First-principles data

compound & system & theory & remark & smallest pseudocubic lattice constant [Å] & intermediate pseudocubic lattice parameter [Å] & longest pseudocubic lattice parameter [Å] \\
\hline
antipolar Pbca phase of Hf$_{0.5}$Zr$_{0.5}$O$_{2}$ with La substituted on 6.25% of the cation sites and 1.56% of the O sites vacant for charge compensation & epitaxial constraint: polar phase (111), biaxial strain -2%, orientation of lowest energy for this phase, 1 SQS, Hf$_{15}$Zr$_{15}$La$_{2}$O$_{63}$ & DFT-r2SCAN & not checked against measurements & 5.018 & 5.084 & 5.246 \\
Ge-doped m-ZrO$_{2}$ (P21/c), 12.5 cat% Ge & σ = 0, single SQS configuration, Zr$_{28}$Ge$_{4}$O$_{64}$ & DFT-HSE06 & not checked against measurements; the monoclinic phase is strongly distorted & 5.107 & 5.112 & 5.358 \\
monoclinic Hf$_{0.5}$Zr$_{0.5}$O$_{2}$, space group P21/c, doped with zinc (9.38% of cation sites) and containing 4.69% compensating oxygen vacancies & σ = 0, single SQS configuration, Zr$_{15}$Hf$_{14}$Zn$_{3}$O$_{61}$ & DFT-r2SCAN & not checked against measurements & 5.153 & 5.164 & 5.315 \\
Ga/Ta co-doped tetragonal Hf$_{0.5}$Zr$_{0.5}$O$_{2}$ (P42/nmc) with 12.5% Ga and 12.5% Ta on the cation sites & σ = 0, single SQS configuration, Hf$_{12}$Zr$_{12}$Ga$_{4}$Ta$_{4}$O$_{64}$ & DFT-HSE06 & not checked against measurements; the tetragonal cell is distorted, and is tetragonal only on average & 5.024 & 5.032 & 5.307 \\
vacancy-compensated Ba-doped Pca2₁ ZrO$_{2}$, Ba on 3.12% of cation sites and vacancies on 1.56% of O sites & epitaxial constraint: polar phase (111), biaxial strain -3%, orientation of lowest energy for this phase, 1 SQS, Zr$_{31}$BaO$_{63}$ & r2SCAN+rVV10 & not checked against measurements & 5.009 & 5.052 & 5.223 \\
monoclinic Hf$_{0.5}$Zr$_{0.5}$O$_{2}$ of space group P21/c doped with Gd at a 6.25% cation-site fraction and F at a 3.12% anion-site fraction & σ = 0, single SQS configuration, Hf$_{15}$Zr$_{15}$Gd$_{2}$O$_{62}$F$_{2}$ & r2SCAN+rVV10 & not checked against measurements & 5.144 & 5.225 & 5.300 \\
Ge-doped m-ZrO$_{2}$ (space group P21/c), 6.25 cat.% Ge, with uncompensated O vacancies at 3.12% of O sites & σ = 0, single SQS configuration, Zr$_{30}$Ge$_{2}$O$_{62}$ & DFT-HSE06 & not checked against measurements & 5.149 & 5.189 & 5.336 \\
La,Al-codoped m-Hf$_{0.5}$Zr$_{0.5}$O$_{2}$ (P21/c), 3.12% La and 3.12% Al per cation site, compensating V_O on 1.56% of O sites & σ = 0, single SQS configuration, Hf$_{15}$Zr$_{15}$LaAlO$_{63}$ & DFT-r2SCAN & not checked against measurements & 5.138 & 5.189 & 5.327 \\
monoclinic ZrO$_{2}$, space group P21/c, doped with gadolinium (6.25% of cation sites) and containing 1.56% compensating oxygen vacancies & epitaxial constraint: polar phase (111), biaxial strain +2%, orientation of lowest energy for this phase, 1 SQS, Zr$_{30}$Gd$_{2}$O$_{63}$ & DFT-r2SCAN & not checked against measurements & 5.028 & 5.176 & 5.361 \\
antipolar Pbca phase of HfO$_{2}$ with Nd substituted on 18.8% of the cation sites and 4.69% of the O sites vacant for charge compensation & σ = 0, single SQS configuration, Hf$_{26}$Nd$_{6}$O$_{61}$ & DFT-r2SCAN & not checked against measurements; the antipolar phase is strongly distorted & 5.135 & 5.177 & 5.260 \\
silicon-doped tetragonal-phase ZrO$_{2}$ (P42/nmc), doping level 6.25% of cation sites & epitaxial constraint: polar phase (111), biaxial strain -3%, orientation of lowest energy for this phase, 1 SQS, Zr$_{30}$Si$_{2}$O$_{64}$ & r2SCAN+rVV10 & not checked against measurements; the tetragonal cell is distorted, and is tetragonal only on average & 5.047 & 5.052 & 5.244 \\
tetragonal (P42/nmc) ZrO2 with Zn on 3.12% of the cation sites and compensating vacancies on 1.56% of the O sites & stress-free, one quasi-random Zr31ZnO63 cell & DFT-HSE06 & not checked against measurements & 5.078 & 5.078 & 5.194 \\
50 cat.% Zr-doped tetragonal HfO$_{2}$ (P42/nmc), dopants filling adjacent cation planes in turn normal to the polar-phase b axis & Hf$_{16}$Zr$_{16}$O$_{64}$ cell at its equilibrium lattice parameters & DFT-PBEsol & - & 5.057 & 5.057 & 5.173 \\
monoclinic HfO$_{2}$, space group P21/c, doped with lanthanum (18.8% of cation sites) and containing 4.69% compensating oxygen vacancies & σ = 0, single SQS configuration, Hf$_{26}$La$_{6}$O$_{61}$ & DFT-PBEsol & not checked against measurements & 5.211 & 5.258 & 5.342 \\
P42/nmc tetragonal Hf$_{0.5}$Zr$_{0.5}$O$_{2}$, Er on 6.25% of cation sites, compensating O vacancies on 1.56% of O sites & epitaxial constraint: polar phase (001), biaxial strain +2%, orientation of lowest energy for this phase, 1 SQS, Hf$_{15}$Zr$_{15}$Er$_{2}$O$_{63}$ & r2SCAN+rVV10 & not checked against measurements; the tetragonal cell is distorted, and is tetragonal only on average & 5.150 & 5.156 & 5.366 \\
lanthanum–gadolinium co-doped tetragonal HfO$_{2}$ (P42/nmc), on 6.25% and 6.25% of cation sites respectively, with 3.12% of O sites vacant as compensation & σ = 0, single SQS configuration, Hf$_{28}$La$_{2}$Gd$_{2}$O$_{62}$ & DFT (LDA) & not checked against measurements; the tetragonal cell is distorted, and is tetragonal only on average & 5.065 & 5.069 & 5.126 \\
antipolar orthorhombic (Pbca) HfO2 with Mo on 6.25% of the cation sites and compensating vacancies on 3.12% of the cation sites & stress-free, one quasi-random Hf29Mo2O64 cell & DFT (LDA) & not checked against measurements & 4.930 & 4.990 & 5.166 \\
lanthanum–titanium co-doped tetragonal ZrO$_{2}$ (P42/nmc), on 6.25% and 3.12% of cation sites respectively, with 1.56% of O sites vacant as compensation & σ = 0, single SQS configuration, Zr$_{29}$La$_{2}$TiO$_{63}$ & DFT (LDA) & not checked against measurements & 5.072 & 5.073 & 5.123 \\
monoclinic ZrO$_{2}$, space group P21/c, doped with strontium (3.12% of cation sites) and containing 1.56% compensating oxygen vacancies & σ = 0, single SQS configuration, Zr$_{31}$SrO$_{63}$ & DFT-HSE06 & not checked against measurements & 5.161 & 5.213 & 5.334 \\
P42/nmc tetragonal HfO$_{2}$, Sr on 6.25% of cation sites, compensating O vacancies on 3.12% of O sites & epitaxial constraint: polar phase (001), biaxial strain 0%, orientation of lowest energy for this phase, 1 SQS, Hf$_{30}$Sr$_{2}$O$_{62}$ & DFT (LDA) & not checked against measurements; the tetragonal cell is distorted, and is tetragonal only on average & 4.981 & 5.048 & 5.206 \\
antipolar o-Hf$_{0.5}$Zr$_{0.5}$O$_{2}$ (Pbca) with Ce substituted at 6.25% of the cation sites & epitaxial constraint: polar phase (111), biaxial strain +3%, orientation of lowest energy for this phase, 1 SQS, Hf$_{15}$Zr$_{15}$Ce$_{2}$O$_{64}$ & DFT-r2SCAN & not checked against measurements & 5.134 & 5.160 & 5.332 \\
antipolar Pbca phase of Hf$_{0.5}$Zr$_{0.5}$O$_{2}$ with Ba substituted on 3.12% of the cation sites and 1.56% of the O sites vacant for charge compensation & σ = 0, single SQS configuration, Zr$_{16}$Hf$_{15}$BaO$_{63}$ & DFT-PBEsol & not checked against measurements & 5.011 & 5.092 & 5.256 \\
monoclinic ZrO$_{2}$, space group P21/c, doped with cobalt (3.12% of cation sites) and containing 1.56% compensating oxygen vacancies & σ = 0, single SQS configuration, Zr$_{31}$CoO$_{63}$ & DFT (LDA) & not checked against measurements & 5.090 & 5.167 & 5.244 \\
cerium-doped tetragonal-phase ZrO$_{2}$ (P42/nmc), doping level 12.5% of cation sites & epitaxial constraint: polar phase (001), biaxial strain +2%, orientation of lowest energy for this phase, 1 SQS, Zr$_{28}$Ce$_{4}$O$_{64}$ & DFT (LDA) & not checked against measurements; the tetragonal cell is distorted, and is tetragonal only on average & 5.123 & 5.169 & 5.348 \\
yttrium–scandium co-doped tetragonal Hf$_{0.5}$Zr$_{0.5}$O$_{2}$ (P42/nmc), on 3.12% and 3.12% of cation sites respectively, with 1.56% of O sites vacant as compensation & σ = 0, single SQS configuration, Hf$_{15}$Zr$_{15}$YScO$_{63}$ & r2SCAN+rVV10 & not checked against measurements & 5.071 & 5.074 & 5.173 \\
monoclinic Hf$_{0.5}$Zr$_{0.5}$O$_{2}$, space group P21/c, doped with lanthanum (18.8% of cation sites) and containing 4.69% compensating oxygen vacancies & σ = 0, single SQS configuration, Hf$_{13}$Zr$_{13}$La$_{6}$O$_{61}$ & DFT-PBEsol & not checked against measurements & 5.230 & 5.260 & 5.375 \\
Ba-doped Pbcn HfO$_{2}$ (3.12 cat.% Ba) with compensating O vacancies on 1.56% of O sites & epitaxial constraint: polar phase (001), biaxial strain +1%, orientation of lowest energy for this phase, 1 SQS, Hf$_{31}$BaO$_{63}$ & r2SCAN+rVV10 & not checked against measurements & 5.069 & 5.305 & 5.562 \\
antipolar Pbca phase of Hf$_{0.5}$Zr$_{0.5}$O$_{2}$ with B substituted on 12.5% of the cation sites and 3.12% of the O sites vacant for charge compensation & σ = 0, single SQS configuration, Hf$_{14}$Zr$_{14}$B$_{4}$O$_{62}$ & DFT-r2SCAN & not checked against measurements & 5.036 & 5.105 & 5.216 \\
antipolar Pbca phase of ZrO$_{2}$ with Sr substituted on 3.12% of the cation sites and 1.56% of the O sites vacant for charge compensation & epitaxial constraint: polar phase (111), biaxial strain 0%, orientation of lowest energy for this phase, 1 SQS, Zr$_{31}$SrO$_{63}$ & DFT-PBEsol & not checked against measurements & 5.041 & 5.099 & 5.264 \\
monoclinic Hf$_{0.5}$Zr$_{0.5}$O$_{2}$, space group P21/c, doped with antimony (18.8% of cation sites) and containing 4.69% compensating oxygen vacancies & σ = 0, single SQS configuration, Hf$_{13}$Zr$_{13}$Sb$_{6}$O$_{61}$ & r2SCAN+rVV10 & not checked against measurements & 5.168 & 5.198 & 5.394 \\
monoclinic Hf$_{0.5}$Zr$_{0.5}$O$_{2}$, space group P21/c, doped with gallium (6.25% of cation sites) and containing 1.56% compensating oxygen vacancies & epitaxial constraint: polar phase (001), biaxial strain +1%, orientation of lowest energy for this phase, 1 SQS, Hf$_{15}$Zr$_{15}$Ga$_{2}$O$_{63}$ & DFT-r2SCAN & not checked against measurements & 5.089 & 5.174 & 5.316 \\
monoclinic HfO$_{2}$, space group P21/c, doped with beryllium (3.12% of cation sites) and containing 1.56% compensating oxygen vacancies & σ = 0, single SQS configuration, Hf$_{31}$BeO$_{63}$ & DFT-r2SCAN & not checked against measurements & 5.106 & 5.174 & 5.297 \\